Simulation summary

Nb2SnB3 (Immm) by r2SCAN meta-GGA → volume per atom 13 A^3/atom